Formula & Case & Functional & Remark & Result \\
\hline
SiCl$_4$/t-WSi$_2$(112) (Si-terminated) & - & r2SCAN+rVV10//rev-vdW-DF2 & the same calculation in rev-vdW-DF2 missed its lab check & surface binding energy of the adsorbate, E$_b$ (negative if bound) -0.43 eV; reaction energy to form it from the gases HCl, SiH$_4$ and H$_2$ -3.75 eV \\
HNEt2 adsorbed on bare Cu(111) & molecular adsorbate, areal density 1.14 nm⁻² & rev-vdW-DF2 & the same calculation in r2SCAN+rVV10 missed its lab check & adsorption energy, negative when adsorption is favourable -0.88 eV \\
BCl$_3$ on clean α-MoO$_3$(010) & molecular adsorbate, areal density 0.77 nm⁻² & ωB97M-V//r2SCAN+rVV10 & not checked against measurements & adsorption energy, negative when adsorption is favourable -0.32 eV \\
H$_2$O over fluorinated c-In$_2$O$_3$(111) (bixbyite, 3.4 F_br per nm²) & molecular adsorbate, areal density 0.56 nm⁻² & rev-vdW-DF2//r2SCAN+rVV10 & not checked against measurements & adsorption energy, negative when adsorption is favourable -1.05 eV \\
AlMe2Cl adsorbed on bare W(110) & coverage 0.88 per nm², intact & r2SCAN+rVV10 & this method missed its lab check; counts from the monomer, though the vapour can be largely dimers; at best metastable, as a reacted form is lower in r2SCAN+rVV10 & adsorption energy, negative when adsorption is favourable -2.37 eV \\
substrate-free MoS$_2$ monolayer with sulfur vacancies on 1/16 of its top-face S sites and adsorbed B$_2$H$_6$ & molecular adsorbate, areal density 0.72 nm⁻² & rev-vdW-DF2//r2SCAN+rVV10 & not checked against measurements & adsorption energy, negative when adsorption is favourable -0.27 eV \\
SiMe3(OMe) adsorbed on bare C54-TiSi2(001) & molecular adsorbate, areal density 0.64 nm⁻² & r2SCAN+rVV10 & not checked against measurements; the thin slab distorts; the surface is metastable, as it has a lower form; at best metastable, as a reacted form is lower in r2SCAN+rVV10; a bond of the surface opens & adsorption energy, negative when adsorption is favourable -1.18 eV \\
Ru(EtCp)2 adsorbed on bare θ-TaN(0001), ending in Ta & molecular adsorbate, areal density 1.12 nm⁻² & r2SCAN+rVV10 & this method missed its lab check; the program warned about an electronic state; partly dissociated, with a bond stretched by over 18%; the surface is metastable, as it has a lower form; at best metastable, as a reacted form is lower in r2SCAN+rVV10 & adsorption energy, negative when adsorption is favourable -4.39 eV \\
HCl adsorbed at the hydroxylated (111) facet of bixbyite-structured Y$_2$O$_3$ bearing 3.1 bridging OH groups per nm² & molecular adsorbate, areal density 0.52 nm⁻² & RPA+rSE@PBEsol//r2SCAN+rVV10 & not checked against measurements; at best metastable, as a reacted form is lower in r2SCAN+rVV10 & adsorption energy, negative when adsorption is favourable -0.35 eV \\
EtSH adsorbed on hydroxylated β-Ga2O3(010), with 5.8 terminal OH and 5.8 bridging OH per nm² & molecular adsorbate, areal density 0.73 nm⁻² & ωB97M-V//r2SCAN+rVV10 & not checked against measurements & adsorption energy, negative when adsorption is favourable -0.81 eV \\
SiMe3(NEt2) adsorbed on Si(100)-(2×1), with one Cl on each dimer atom & molecular adsorbate, areal density 0.85 nm⁻² & rev-vdW-DF2//r2SCAN+rVV10 & not checked against measurements; the gap nearly closes, so it's sensitive to the cell and method & adsorption energy, negative when adsorption is favourable -0.49 eV \\
Si-precovered Mo(110) (10.7 Si per nm²) with adsorbed MoCl$_4$ & surface cell area 1.12 nm² & optB88-vdW//rev-vdW-DF2 & the same calculation in rev-vdW-DF2 missed its lab check on clean surfaces & surface binding energy of the adsorbate, E$_b$ (negative if bound) -2.25 eV \\
Ti(OiPr)4 adsorbed on 4H-SiC(0001), with one OH on each top Si atom & molecular adsorbate, areal density 0.56 nm⁻² & rev-vdW-DF2//r2SCAN+rVV10 & not checked against measurements; an idealized termination & adsorption energy, negative when adsorption is favourable -0.99 eV \\
H$_2$O$_2$/m-HfO$_2$($\bar{1}$11) (clean surface) & molecular adsorbate, areal density 0.76 nm⁻² & ωB97M-V//r2SCAN+rVV10 & at best metastable, as a reacted form is lower in r2SCAN+rVV10 & adsorption energy, negative when adsorption is favourable -1.46 eV \\
NH3 adsorbed on amorphous SiO2 with 4.1 OH per nm² & coverage 0.69 per nm², intact & r2SCAN+rVV10 & this method missed its lab check; one small patch, and a learned potential made the glass; the surface is metastable, as it has a lower form & adsorption energy, negative when adsorption is favourable -0.90 eV \\
ZrCl4 adsorbed on Si-terminated ZrSi2(021) (axes c < a < b) & - & rev-vdW-DF2 & this method missed its lab check & surface binding energy of the adsorbate, E$_b$ (negative if bound) -1.64 eV; ΔE$_f$ (vs. Zr(s), HCl(g), H$_2$(g)) -7.15 eV \\
SnCl$_2$ on hydroxylated α-Al$_2$O$_3$(0001) with 15.3 bridging OH per nm² & molecular adsorbate, areal density 0.73 nm⁻² & HSE06-D3//r2SCAN+rVV10 & not checked against measurements & adsorption energy, negative when adsorption is favourable -2.10 eV \\
Al(CH3)3 adsorbed on Al/Ni-terminated NiAl(110) precovered with 0.6 iPr-amd per nm² & 1.64 nm² cell, iPr-amd: N,N'-diisopropylacetamidinate & optB88-vdW//rev-vdW-DF2 & the same calculation in rev-vdW-DF2 missed its lab check on clean surfaces & surface binding energy of the adsorbate, E$_b$ (negative if bound) -1.03 eV \\
acetone adsorbed on bare Co(0001) & coverage 1.19 per nm², intact & rev-vdW-DF2 & the same calculation in r2SCAN+rVV10 missed its lab check & adsorption energy, negative when adsorption is favourable -0.90 eV \\
HI on Mo/N-terminated β-Mo$_2$N(001) & - & optB88-vdW//rev-vdW-DF2 & the same calculation in rev-vdW-DF2 missed its lab check & surface binding energy of the adsorbate, E$_b$ (negative if bound) -0.82 eV \\
aniline adsorbed on bare GaN(10-10) & molecular adsorbate, areal density 1.01 nm⁻² & rev-vdW-DF2//r2SCAN+rVV10 & not checked against measurements & adsorption energy, negative when adsorption is favourable -1.80 eV \\
Al(NMe2)3 adsorbed on bare TiN(100) & molecular adsorbate, areal density 0.86 nm⁻² & rev-vdW-DF2 & the same calculation in r2SCAN+rVV10 missed its lab check; counts from the monomer, though the vapour can be largely dimers & adsorption energy, negative when adsorption is favourable -2.78 eV \\
NO/t-MoSi$_2$(112) (Si-terminated) & - & optB88-vdW//rev-vdW-DF2 & the same calculation in rev-vdW-DF2 missed its lab check; the surface itself rearranges & surface binding energy of the adsorbate, E$_b$ (negative if bound) -2.59 eV; reaction energy to form it from the gases NH$_3$, H$_2$O and H$_2$ 1.51 eV \\
H2O adsorbed on Ru(10-15) & - & rev-vdW-DF2 & this method missed its lab check & surface binding energy of the adsorbate, E$_b$ (negative if bound) -0.84 eV \\